First-principles data

LAK on r²SCAN geometries run on amorphous oxide of In and Zn in the atomic ratio 1:3, O atom (bonded to 1 In and 3 Zn; 3.91 Å from the defect) at an O vacancy holding two H (charge +2; as one H on metal and a hydroxyl; the missing O was bonded to 4 Zn; nearest metals Zn at 1.9 Å, Zn at 1.9 Å, Zn at 2.1 Å, Zn at 3.2 Å and Zn at 3.4 Å) (remark: such values missed their lab check; a learned potential made the glass) finished: oxygen-17 quadrupolar coupling C_Q = 2.69 MHz
TASK run on near-interface N vacancy complexed with 2 H atoms at Si3N4/Si(001), 0.3 Å deep in a-Si3N4, measured from interface 1 (remark: one site in one model; the same calculation in HSE06 missed its lab check) finished: (+1/-1) charge transition level above the Si VBM = 0.65 eV
r²SCAN+rVV10 run on one F atom on free-standing monolayer 1H-WSe2 with one Se vacancy in the upper face (remark: r2SCAN+rVV10 missed the one such barrier measured; bonds of the sheet break open; the atom probably desorbs more easily than it passes) finished: ΔE‡ for passage from above, landing-site reference = 5.07 eV, E_b (from below, from the landing site) = 2.42 eV
HSE06 run on H interstitial in the interfacial region of HfO2 on In-terminated (001) InP, 6.2 Å into the InP from interface 2, the lower cation-terminated (001) face of InP against HfO2, bonded to 1 P at charge +1, bonded to 1 In at charge -1 (remark: one site in one model; its depth differs with its charge) finished: net spin magnetic moment in charge state -1 = 0.00 μB, shortest bond length of the H atom, to In, charge state -1 = 2.121 Å, intrinsic atomic orbital (IAO) partial charge of H in charge state -1 = -0.26 e
HSE06 on r²SCAN geometries run on amorphous indium gallium zinc oxide with an atomic ratio of In:Ga:Zn = 1:4:1, O atom (bonded to 1 In and 2 Ga; 3.46 Å from the defect) at an O vacancy holding one H (charge -1; as H on metal; the missing O was bonded to 2 Ga and 1 Zn; nearest metals Ga at 1.3 Å, Ga at 1.7 Å, Zn at 2.1 Å, Ga at 3.0 Å and Ga at 3.5 Å) (remark: such values missed their lab check; a learned potential made the glass; metals trap two of the electrons, and in HSE06 such forms are almost never as stable as charge +1) finished: oxygen-17 quadrupolar coupling C_Q = 5.43 MHz
HSE06-D3(BJ)//r²SCAN+rVV10 run on clean Y2O3(111) slab with the bixbyite structure, reaction YCl3(N2H4)* + 3 H* (on O) → Y vacancy holding 3 H + YCl3(N2H4)(g) at a top Y atom (originally bonded to 5 O), 1.94 nm² slab cell (remark: not checked against measurements; a state may be metastable) finished: desorption energy of the volatile etch product = 7.02 eV
HSEsol run on rutile tin(IV) oxide (space group P4_2/mnm), complex formed by an In-on-Sn substitution and a F-on-O substitution, lowest-energy configuration for each charge state (remark: not checked against measurements) finished: donor level (1+/0) above E_v = 0.16 eV, pressure coefficient of the (+1/0) transition level relative to the valence band maximum = -6 meV/GPa, rate of change with pressure of E_C − E_T for the (+1/0) level = 59 meV/GPa
r²SCAN-D4/SMD//B3LYP-D4 with no outer waters run on [Zr(OH)4(H2O)2](aq) + C7H6O2(aq) = [Zr(C7H5O2)(OH)3(H2O)2](aq) + H2O, ligand, in any protonation state: benzoate (remark: not checked against measurements, and ωB97M-V/SMD's mean absolute error on binding constants is 9.3 log units) finished: logarithmic equilibrium constant log K at 25 °C = 6.2
harmonic transition-state theory on RPBE//rev-vdW-DF2 run on reaction Al(Me-amd)(C2H5)2* → Al(C2H5)2* + Me-amd* on Al/Cu-terminated θ-CuAl2(101), Me-amd: N,N'-dimethylacetamidinate (remark: the reactant is unbound in this method, so this means little) finished: log10 of the forward rate constant in s⁻¹ at 200 °C = 11.1, log10 of the forward rate constant in s⁻¹ at 300 °C = 11.5, log10 of the forward rate constant in s⁻¹ at 400 °C = 11.7
r²SCAN-D4/SMD//B3LYP-D4 run on Si-C bond cleavage of the SiF3-C6H5 cluster by the OH⁻ anion in aqueous solution (pristine or plasma-exposed low-k film model), plus 3 explicit H2O, etchant conc. 1 M, proceeding associatively (remark: this method missed its lab check) finished: Gibbs free energy at 25 °C of adduct intermediate Int1 referenced to the infinitely separated reactants = -59.8 kJ/mol, Gibbs energy of the Si–O bond-forming transition state (TS2) at 25 °C measured from the reactants at infinite separation = -21.1 kJ/mol, ΔG of the second intermediate vs. separated reactants (adduct, 25 °C) = -21.4 kJ/mol, G_rel(TS3) referenced to separated reactants, Si-C bond cleavage plus H transfer, 25 °C = 53.6 kJ/mol, Gibbs free energy of the product complex relative to the separated reactants at 25 °C = -160.7 kJ/mol
HISS run on monoclinic zirconium(IV) oxide, Au-on-Zr substitution, net spin moment: 0 μB for charge -1, 1 μB for charge -2 (remark: such values missed their lab check) finished: vertical transition energy for radiative electron capture, initial charge state -1 = 0.76 eV, vertical photoionization energy for electron emission from charge state -2 = 3.77 eV
rev-vdW-DF2 run on Al/Co-terminated CoAl(110) with one Co atom 4.1 Å below the surface replaced by Nb (remark: this method missed its lab check on pure metals) finished: E_f(Nb_Co) vs. solid Nb and FM bulk Co = 2.76 eV
HSE06 ΔSCF on r²SCAN+rVV10 geometries run on hydroxylated wz-ZnO(0001) (5.6 μ-OH nm⁻²), Cl atom (in Cl4Ta; bonded to Ta; Cl-Ta 2.42 Å) of reacted TaCl5 (split into Cl4Ta (on O and Zn) and Cl (on Zn)), adsorbate coverage of 0.92 per nm² (remark: its lab check passed, but had no case like this; the slab has an unscreened polarization field; the slab's own field lowers the top's lines by roughly 0.2 eV against the substrate's; other products may be lower) finished: Cl 2p3/2 core-level binding energy (CLBE, from the surface's pre-adsorption vacuum level, aligned to one measured peak) = 201.21 eV
r²SCAN+rVV10 run on clean GaAs(110) surface, Zr atom (bonded to 4 Cl, and to 2 As and Ga of the surface) of intact adsorbed ZrCl4, adsorbate coverage of 0.74 per nm² finished: d_min(Zr–Cl) = 2.33 Å, Zr-Cl bond length (max) = 2.56 Å, Zr–As(surf) bond length = 2.98 Å, Zr–Ga(surf) bond length = 3.22 Å, Δz above the uppermost heavy atom of the adsorbate-free surface = 2.1 Å
r²SCAN on PBEsol geometries run on Ru (space group P63/mmc), randomly placed V atoms on Ru sites, 3.1 per 100 lattice sites finished: estimated relative weight of Ru states in the Fermi-level PDOS = 97 %, estimated relative weight of V states in the Fermi-level PDOS = 3 %
PBEsol ΔSCF on r²SCAN+rVV10 geometries run on Si0.5Ge0.5(100)-(2×1), with one H on each dimer atom, surface Si atom (bonded to 2 Si and Ge, and to Zn of the adsorbate; level with the adsorbate-free surface's top heavy atom) beside the adsorbed product of the step Si-H* + ZnEt2 → Si-ZnEt* + C2H6, coverage 0.82 per nm² (remark: its lab check passed, but had no case like this; one random arrangement of the alloy; the product may have lower forms) finished: Si 2p3/2 core-level binding energy (CLBE, from the surface's pre-adsorption vacuum level, aligned to one measured peak) = 103.88 eV, silicon 2p3/2 core-electron binding energy shift (ΔCEBE) from the same level in the substrate = -0.20 eV
ωB97M-V/SMD//B3LYP-D4 run on joint attack of H3PO4 and H3O⁺ in water cleaving the Si-O bond in Si(CH3)3-OSi(OH)3, a cluster representing a silylated oxide or low-k film, reactants plus 3 explicit H2O, preformed etchant complex conc. 1 M, direct non-adduct route (remark: this method missed its lab check) finished: log10 k (Eyring, per bond, k in s⁻¹, 25 °C, 1 M preassociated etchant) = -4.8
harmonic transition-state theory on RPBE//rev-vdW-DF2 run on the reaction Al(CH3)2* + RuF5* → Al(CH3)2F* + RuF4* on Al/Ru-terminated RuAl(110) finished: 200 °C forward rate constant per site at unit coverages, log10(k/s⁻¹) = 9.0, 300 °C forward rate constant per site at unit coverages, log10(k/s⁻¹) = 9.5, 400 °C forward rate constant per site at unit coverages, log10(k/s⁻¹) = 9.9, log₁₀(k_−1/s⁻¹), reverse step, per site with θ = 1 for each reacting adsorbate, T = 300 °C = -2.6
r²SCAN ΔSCF on r²SCAN+rVV10 geometries run on TiO2(001) (anatase, hydroxylated, terminal OH at 4.7 nm⁻²), S atom (in CH3O3S; bonded to 3 O and C) of the adsorbed product of the step OH* + MeSO3H → O3SMe* + H2O, adsorbate coverage of 0.78 per nm² (remark: not checked against measurements; the real surface's full reconstruction is left out; the product may have lower forms) finished: S 2p3/2 core-level shift relative to S bonded to 3 O and C in gas-phase MeSO3H = -0.76 eV, initial-state part of the S 2p3/2 shift (relative to S bonded to 3 O and C in gaseous MeSO3H) = 0.81 eV, final-state (screening) part of the S 2p3/2 shift (relative to S bonded to 3 O and C in gaseous MeSO3H) = -1.57 eV
rev-vdW-DF2 on r²SCAN+rVV10 geometries run on Sr adatom on free-standing graphene with a F-passivated six-atom pore (one ring missing), one F on each of the 6 rim atoms (remark: the same calculation in r2SCAN+rVV10 missed its lab check; a lower state that displaces an atom of the sheet isn't counted) finished: adsorption energy at the most stable site, relative to the isolated atom (positive = bound) = 1.32 eV, most favourable site energy, adatom on the perfect sheet taken as zero = -0.38 eV
r²SCAN+rVV10//rev-vdW-DF2 run on dissociation of adsorbed MoOF4 into adsorbed MoF4 and O on NH-precovered Mo(110) (10.7 NH per nm²), slab cell with a surface area of 1.12 nm² (remark: the same calculation in rev-vdW-DF2 missed its lab check on clean surfaces' barriers; the barrier may be too high, as the path starts above the reactants' lowest state; the layer rearranges into a higher form than its reference, and a lower one may exist; no saddle, and the path may rise further) finished: E_max(proposed path) − E(adsorbed reactant) = 0.90 eV, E_max of the proposed path vs. gas-phase reactant = -2.07 eV
ωB97M-V//ωB97X-D3(BJ) run on the reactant complex of the gas-phase ligand exchange Rh(CH3)Cl2 + Al(CH3)3 → Rh(CH3)2Cl + Al(CH3)2Cl, triplet (remark: not checked against measurements) finished: enthalpy relative to the separated reactants at 298 K = -53.3 kJ/mol
r2SCAN run on amorphous indium gallium zinc oxide with an atomic ratio of In:Ga:Zn = 2:1:3, O atom (bonded to 1 In, 1 Ga and 2 Zn; 3.08 Å from the defect) at an O vacancy (charge +2; the missing O was bonded to 2 In and 1 Zn; nearest metals Zn at 2.3 Å, In at 2.3 Å, In at 2.8 Å, In at 3.1 Å and In at 3.2 Å) (remark: such values missed their lab check; a learned potential made the glass) finished: oxygen-17 quadrupolar coupling C_Q = 2.46 MHz, EFG asymmetry parameter η = 0.68
ωB97M-V/C-PCM//B3LYP-D4 run on aqueous-phase Si–H scission by HF2⁻ in the Si(SiH3)3-H cluster model of Si, plus 2 explicit H2O, etchant conc. 1 M, proceeding associatively (remark: this method missed its lab check) finished: Gibbs free energy of the reactant complex relative to the separated reactants at 25 °C = 37.3 kJ/mol, first transition-state free energy referenced to the reactants at infinite separation (silicon–fluorine bond formation, 25 °C) = 73.7 kJ/mol, relative Gibbs energy of the intermediate adduct (25 °C, separated reactants taken as zero) = 64.4 kJ/mol, Gibbs free energy of the product complex relative to the separated reactants at 25 °C = -32.4 kJ/mol
PBEsol on r²SCAN geometries run on an extra La atom in amorphous W64B20N16, relaxed from the largest voids, mean over sites (remark: not checked against measurements; a learned potential made the glass) finished: solution energy relative to bulk La = 0.23 eV
ωB97X-D3(BJ) run on product complex of the gas-phase ligand exchange Ni(tmeda)Cl2 + SiH2I2 → Ni(tmeda)ClI + SiH2ClI, triplet; tmeda: tetramethylethylenediamine finished: distance between the Ni and Cl atoms whose bond is broken in the reaction = 3.45 Å, MBO(Ni–Cl) for the bond broken during the reaction = 0.04, distance between the Si and I atoms whose bond is broken in the reaction = 3.67 Å, MBO(Si–I) for the bond broken during the reaction = 0.07, distance between the Ni and I atoms that become bonded in the reaction = 2.53 Å, Mayer bond order (MBO) of the Ni–I bond created during the reaction = 0.86
r2SCAN run on amorphous indium gallium zinc oxide with an atomic ratio of In:Ga:Zn = 10:1:1, O atom (neighbours In at 2.04 Å (which has 5 O), In at 2.07 Å (5 O), In at 2.15 Å (6 O); 2.74 Å from the defect) at an O vacancy holding one H (charge -1; as H on metal; the missing O was bonded to 3 In and 1 Zn; nearest metals In at 2.1 Å, In at 2.1 Å, Zn at 2.2 Å, In at 2.6 Å and Zn at 3.7 Å) (remark: such values missed their lab check; a learned potential made the glass; it may ionize in a larger cell; metals trap two of the electrons, and in HSE06 such forms are almost never as stable as charge +1; the sign means little, as η is near 1) finished: oxygen-17 quadrupolar coupling C_Q = 4.48 MHz, EFG asymmetry parameter η = 0.98
DD-r²SCAN run on rhombohedral lanthanum aluminium oxide, Sb-on-Al substitution, net spin moment: 1 μB for charge +1, 0 μB for charge 0 (remark: one charge is never the lowest (negative U); such values missed their lab check) finished: PL band width W(0 K) for hole capture by the 0 state = 0.57 eV
ωB97M-V/SMD//B3LYP-D4 run on cleavage of the B–N bond between B(NH2)(OH) and NHB(NH2)2 by HF (aq), cluster model of BN, plus 3 explicit H2O, etchant conc. 1 M, proceeding associatively (remark: this method missed its lab check; the change with temperature is unreliable; probably overstates the barrier, as another protonated group would leave first) finished: activation free energy at 80 °C (largest rise from the reactants or any earlier minimum) = 45.0 kJ/mol, per-bond log10 TST rate (rate in s⁻¹) for 1 M etchant at T = 80 °C = 6.2
TASK run on interstitial O near the interface of HfO2/SiO2 on Si0.75Ge0.25(001) strained to Si, 6.6 Å into the Si0.75Ge0.25 from interface 4, the lower (001) face of Si0.75Ge0.25 against SiO2, bonded to 2 Si at charge 0 (remark: one site in one model; shallow levels aren't counted) finished: equilibrium defect charge state across the full band gap of Si0.75Ge0.25 = 0.00 e
PBEsol at r²SCAN's lattice run on α-aluminum(III) oxide (space group R-3c), complex formed by a Si-on-Al substitution and a C-on-O substitution, defect charge 0, C1 point symmetry finished: bond length r(C–Si) in the defect centre = 1.792 Å
r2SCAN run on heavily Cd-doped Si3Ge (P-4m2) with 6.25% substitution on the Ge sublattice (7.5×10²⁰ cm⁻³), non-SOC calculation, ordered alloy host at its undoped r2SCAN lattice constants, periodic neutral impurity array (remark: not checked against measurements) finished: calculated host E_g without dopants = 0.553 eV